GGA-PBEsol gives the (111) facet of Au3 Li1 (Pm-3m) (9.2 Å thick layer) a surface energy of 1.01 J/m2.

GGA-PBEsol predicts that the (100) facet of Al1 Ca1 La1 O4 (I4mm) (5.6 Å thick layer) has a surface energy of 1.46 J/m2.

r²SCAN gives the (110) facet of ordered Mg₀.₇₅Zn₀.₂₅O (P4/mmm) (4.2 Å thick layer) (remark: doubtful: it includes the strain energy of another functional's geometry) a surface energy of 1.02 J/m2.

r²SCAN gives the (110) surface of HfSnO4 (I41md) (4.8 Å film) a surface energy of 1.49 J/m2.